formula & symmetry & system & method & result \\
\hline
RbMg₃Co₂In₆ & P6/mmm, no. 191 & - & PBEsol+DMFT at 600 K with a fixed double counting & magnetic ions' share of the states at the poorer edge of the gap by DMFT, taken as 0 if there is no gap or a wide band sets it 0.0 % \\
NiZr₄S₈ & P3m1, no. 156 & u: 8.7, double counting: fixed, kelvin: 600 & PBEsol+DMFT at 600 K with U = 8.7 eV and a fixed double counting & magnetic ions' share of the states at the poorer edge of the gap by DMFT, taken as 0 if there is no gap or a wide band sets it 0.0 % \\
VS (vanadium monosulfide) & P6₃/mmc, no. 194 & double counting: following, kelvin: 600 & PBEsol+DMFT at 600 K & magnetic ions' share of the states at the poorer edge of the gap by DMFT, taken as 0 if there is no gap or a wide band sets it 88 % \\
Li₃Ni₂SbO₆ & C2/m, no. 12 & double counting: following, kelvin: 600 & PBEsol+DMFT at 600 K & magnetic ions' share of the states at the poorer edge of the gap by DMFT, taken as 0 if there is no gap or a wide band sets it 0.0 % \\
Mn₂MoAl & Fm-3m, no. 225 & double counting: fixed, kelvin: 600 & PBEsol+DMFT at 600 K with a fixed double counting & magnetic ions' share of the states at the poorer edge of the gap by DMFT, taken as 0 if there is no gap or a wide band sets it 0.0 % \\
NiF₃ (nickel trifluoride) & R-3, no. 148 & double counting: following, kelvin: 600 & PBEsol+DMFT at 600 K & magnetic ions' share of the states at the poorer edge of the gap by DMFT, taken as 0 if there is no gap or a wide band sets it 46 % \\
SrCo₅Ga₆ & P6/mmm, no. 191 & double counting: fixed, kelvin: 600 & PBEsol+DMFT at 600 K with a fixed double counting & magnetic ions' share of the states at the poorer edge of the gap by DMFT, taken as 0 if there is no gap or a wide band sets it 0.0 % \\
cubic perovskite BaRuO3 & Pm-3m & double counting: following, kelvin: 600 & PBEsol+DMFT at 600 K & magnetic ions' share of the states at the poorer edge of the gap by DMFT, taken as 0 if there is no gap or a wide band sets it 0.0 % \\
MnCo₂H₃ & Cmmm, no. 65 & double counting: fixed, kelvin: 600 & PBEsol+DMFT at 600 K with a fixed double counting & magnetic ions' share of the states at the poorer edge of the gap by DMFT, taken as 0 if there is no gap or a wide band sets it 0.0 % \\
BaMnO₂ & P3₁21, no. 152 & double counting: following, kelvin: 600 & PBEsol+DMFT at 600 K & magnetic ions' share of the states at the poorer edge of the gap by DMFT, taken as 0 if there is no gap or a wide band sets it 0.0 %; mean lasting moment of the Mn atoms by DMFT 4.7 μB \\
Li₂CrO₃ & C2/m, no. 12 & u: 7.5, double counting: following, kelvin: 600 & PBEsol+DMFT at 600 K with U = 7.5 eV & magnetic ions' share of the states at the poorer edge of the gap by DMFT, taken as 0 if there is no gap or a wide band sets it 0.0 % \\
KMnCl3 & Pnma & - & PBEsol+DMFT at 600 K & magnetic ions' share of the states at the poorer edge of the gap by DMFT, taken as 0 if there is no gap or a wide band sets it 0.0 %; mean lasting moment of the Mn atoms by DMFT 4.9 μB \\
CoWN2 & P63/mmc & double counting: fixed, kelvin: 600 & PBEsol+DMFT at 600 K with a fixed double counting & magnetic ions' share of the states at the poorer edge of the gap by DMFT, taken as 0 if there is no gap or a wide band sets it 0.0 %; mean lasting moment of the Co atoms by DMFT 1.9 μB \\
Ac₄NiMn₃O₁₂ & R-3, no. 148 & double counting: following, kelvin: 600 & PBEsol+DMFT at 600 K & magnetic ions' share of the states at the poorer edge of the gap by DMFT, taken as 0 if there is no gap or a wide band sets it 9 % \\
Mg₄MnO₅ & I4/m, no. 87 & double counting: following, kelvin: 600 & PBEsol+DMFT at 600 K with no U on the anions & magnetic ions' share of the states at the poorer edge of the gap by DMFT, taken as 0 if there is no gap or a wide band sets it 0.0 % \\
Rb3Mn4CuP4 & I4/mmm & double counting: following, kelvin: 600 & PBEsol+DMFT at 600 K & magnetic ions' share of the states at the poorer edge of the gap by DMFT, taken as 0 if there is no gap or a wide band sets it 29 % \\
cubic perovskite BaMoO₃ & Pm-3m, no. 221 & - & PBEsol+DMFT at 600 K & magnetic ions' share of the states at the poorer edge of the gap by DMFT, taken as 0 if there is no gap or a wide band sets it 0.0 % \\
LiCo₂H₂ & P-3m1, no. 164 & double counting: fixed, kelvin: 600 & PBEsol+DMFT at 600 K with a fixed double counting & magnetic ions' share of the states at the poorer edge of the gap by DMFT, taken as 0 if there is no gap or a wide band sets it 0.0 % \\
VMn₂H₂ & P-3m1, no. 164 & double counting: fixed, kelvin: 600 & PBEsol+DMFT at 600 K with a fixed double counting & magnetic ions' share of the states at the poorer edge of the gap by DMFT, taken as 0 if there is no gap or a wide band sets it 0.0 % \\
Fe₃B₂ & P4/mbm, no. 127 & double counting: fixed, kelvin: 600 & PBEsol+DMFT at 600 K with a fixed double counting & magnetic ions' share of the states at the poorer edge of the gap by DMFT, taken as 0 if there is no gap or a wide band sets it 0.0 % \\
KCo2S2 & I4/mmm & double counting: fixed, kelvin: 600 & PBEsol+DMFT at 600 K with a fixed double counting & magnetic ions' share of the states at the poorer edge of the gap by DMFT, taken as 0 if there is no gap or a wide band sets it 0.0 % \\
NiCoSe₂ & P-3m1, no. 164 & double counting: fixed, kelvin: 600 & PBEsol+DMFT at 600 K with a fixed double counting & magnetic ions' share of the states at the poorer edge of the gap by DMFT, taken as 0 if there is no gap or a wide band sets it 0.0 % \\
NbMnGa & P-62m & double counting: fixed, kelvin: 600 & PBEsol+DMFT at 600 K with a fixed double counting & magnetic ions' share of the states at the poorer edge of the gap by DMFT, taken as 0 if there is no gap or a wide band sets it 0.0 % \\
Fe₇Rh₂Ga & P4/mmm, no. 123 & double counting: fixed, kelvin: 600 & PBEsol+DMFT at 600 K with a fixed double counting & magnetic ions' share of the states at the poorer edge of the gap by DMFT, taken as 0 if there is no gap or a wide band sets it 0.0 %; mean lasting moment of the Fe atoms by DMFT 2.1 μB \\
NaMnH₃ & Pm-3m, no. 221 & double counting: fixed, kelvin: 600 & PBEsol+DMFT at 600 K with a fixed double counting & magnetic ions' share of the states at the poorer edge of the gap by DMFT, taken as 0 if there is no gap or a wide band sets it 0.0 % \\
Co₂FeSe₄ & C2/m, no. 12 & double counting: fixed, kelvin: 600 & PBEsol+DMFT at 600 K with a fixed double counting & magnetic ions' share of the states at the poorer edge of the gap by DMFT, taken as 0 if there is no gap or a wide band sets it 0.0 % \\
MnRuOs3 & Cmcm & double counting: fixed, kelvin: 600 & PBEsol+DMFT at 600 K with a fixed double counting & magnetic ions' share of the states at the poorer edge of the gap by DMFT, taken as 0 if there is no gap or a wide band sets it 0.0 % \\
Ca₂CuNiN₂ & P4₂/mnm, no. 136 & double counting: following, kelvin: 600 & PBEsol+DMFT at 600 K & magnetic ions' share of the states at the poorer edge of the gap by DMFT, taken as 0 if there is no gap or a wide band sets it 48 % \\
CoTeO₃ (cobalt tellurite) & R-3, no. 148 & double counting: following, kelvin: 600 & PBEsol+DMFT at 600 K & magnetic ions' share of the states at the poorer edge of the gap by DMFT, taken as 0 if there is no gap or a wide band sets it 9 %; mean lasting moment of the Co atoms by DMFT 2.8 μB \\
Ti2Co3Si & P63/mmc & - & PBEsol+DMFT at 600 K with a fixed double counting & magnetic ions' share of the states at the poorer edge of the gap by DMFT, taken as 0 if there is no gap or a wide band sets it 0.0 % \\
SrMn₂O₄ & Ama2, no. 40 & double counting: following, kelvin: 600 & PBEsol+DMFT at 600 K & magnetic ions' share of the states at the poorer edge of the gap by DMFT, taken as 0 if there is no gap or a wide band sets it 64 % \\
NaV₃C₂O₂ & P6₃/mmc, no. 194 & double counting: fixed, kelvin: 600 & PBEsol+DMFT at 600 K with a fixed double counting & magnetic ions' share of the states at the poorer edge of the gap by DMFT, taken as 0 if there is no gap or a wide band sets it 0.0 % \\